Calculations on a Ga atom (bonded to 4 O; 3.88 Å from the defect) at an O vacancy holding one H (charge +1; as H on metal; the missing O was bonded to 2 In and 1 Ga; nearest metals Ga at 2.0 Å, In at 2.1 Å, In at 2.7 Å, Ga at 3.0 Å and Zn at 3.3 Å) in low-density non-crystalline InGaZnO4 (mass density 5.53 g/cm³) with HSE06 on r2SCAN geometries (remark: such values missed their lab check; a learned potential made the glass) yield a quadrupole coupling C_Q of ⁷¹Ga of -7.0 MHz.